First-principles data

ScMnNi in Imma; r²SCAN; 450 nm reflectance: 50 %; 550 nm reflectance: 54 %; 633 nm reflectance: 59 %; 650 nm reflectance: 60 %
ScNi4Sn in F-43m; r²SCAN; 450 nm reflectance: 51 %; 550 nm reflectance: 58 %; 633 nm reflectance: 53 %; 650 nm reflectance: 52 %
SrAuZn in C2/m; r²SCAN; 450 nm reflectance: 63 %; 550 nm reflectance: 58 %; 633 nm reflectance: 54 %; 650 nm reflectance: 54 %
Sc2MgGa in Fm-3m; r²SCAN; 450 nm reflectance: 49 %; 550 nm reflectance: 50 %; 633 nm reflectance: 60 %; 650 nm reflectance: 60 %